First-principles data

SCAN gives Hf<sub>5</sub>Pd<sub>3</sub> (P4/mmm) a density of states within about 0.2 eV of the Fermi level of 0.684 states/eV per atom.

rev-vdW-DF2 gives BN (P-6m2) (at 3 GPa) (remark: doubtful) a lattice thermal conductivity along the c axis at 300 K of 13.09 W/(m K). When BN (hexagonal, P63/mmc) at ambient pressure is measured, the thermal conductivity is 1.7 W/(m K) (polycrystal, along c, 298 K, pyrolytic BN, textured).

r²SCAN+D3(BJ) gives BaSrZr<sub>2</sub>O<sub>6</sub> (R3) a volume of 15.5 Å³ per atom.

DFT-PBEsol predicts that CuTl<sub>3</sub>P<sub>2</sub>Te<sub>2</sub> (P-4m2) (remark: without LO-TO splitting) has a highest zone-center phonon of 272 cm⁻¹.

WC predicts that Li<sub>2</sub>MgZrSe<sub>4</sub> (P2/m) has an electron effective mass of 0.36 electron masses.

DFT-HSE06 predicts that Ga<sub>2</sub>AlAsSeS<sub>2</sub> (Cm) has a formation energy of -0.75 eV per atom.

DFT-HSE06 gives Zr<sub>3</sub>TiAg<sub>4</sub>In<sub>4</sub> (P-43m) a density of 7.585 g/cm³, a mean distance to the nearest neighbour of 2.767 Å, a lattice constant a of 6.426 Å, a mean distance from Zr to its 4 nearest neighbours of 2.800 Å and a mean distance from Ti to its 4 nearest neighbours of 2.733 Å.

PBEsol+D3 gives Al4P3As (Pmm2) an electron effective mass of 0.29 electron masses.

PET-MAD-S 1.6 (machine-learned potential) predicts that Cd<sub>2</sub>Mg<sub>4</sub>S<sub>3</sub>Se<sub>3</sub> (P3m1) has a formation energy of -1.31 eV per atom.

vdW-DF-cx+U predicts that Ba2ScRuO6 (Fm-3m, cubic) (remark: not the ground state) has a magnetic moment of 0.27 μB per atom.

GFN1-xTB (tight binding) predicts that GaAl2As3 (C222) has a bulk modulus of 63 GPa.

DFT-PBEsol gives Au<sub>2</sub>HgGeS<sub>2</sub>Te<sub>2</sub> (Fmm2) a lowest optical phonon at the zone centre (negative if imaginary) of -27.12 cm⁻¹.

DFT-r2SCAN predicts that SrLaRu<sub>2</sub>Sn<sub>2</sub> (P4mm) has a resistivity times mean free path, ρλ (along c) of 32.04 10⁻¹⁶ Ω m².

DFT-HSE06 predicts that Pd<sub>3</sub>Au (I4/mmm) (under biaxial strain of -0.75% in the (100) plane) (remark: without LO-TO splitting) has a highest zone-center phonon of 195 cm⁻¹.

M06-HF gives In<sub>2</sub>AlN<sub>3</sub> (P3m1) (under biaxial strain of -1% in the (0001) plane) a computed smallest direct gap of 7.563 eV.

DFT-PBEsol predicts that VCu3 (Pm-3m) (on the lattice of VIr3) has a magnetic moment of 0.77 μB per atom.

DFT-r2SCAN predicts that Na<sub>3</sub>Ag<sub>3</sub>Sb<sub>2</sub> (R-3m) (uniaxial strain ε = +2% along [0001]) has a volume of 26.2 Å³ per atom.

DFT-r2SCAN predicts that MnFeGa (I4mm) (remark: doubtful) has a volume of 13.3 Å³ per atom.

DFT-r2SCAN predicts that Zr7Au (P4/mmm) has a density of states within about 0.2 eV of the Fermi level of 1.224 states/eV per atom.

rVV10 predicts that In4Se5S (Cm) (-1.2% uniaxial strain along [010]) has an energy relative to the unstrained cell of 0.898 meV/atom and a uniaxial stress, positive in tension of -0.917 GPa.

DFT-HSE06 predicts that Ba<sub>2</sub>FeO<sub>3</sub> (Immm) has a magnetic moment of 0.67 μB per atom.

HISS+SOC predicts that TiPdZnIn (F-43m) has a volume of 16.3 Å³ per atom.

r²SCAN+SOC predicts that KNa2Au3P2 (R-3m) (remark: doubtful) has an electron effective mass of 0.16 electron masses.

DFT-PBEsol gives SrSi<sub>2</sub> (P6<sub>3</sub>/mmc) a phonon-limited resistivity at 300 K of 28.6 μΩ cm.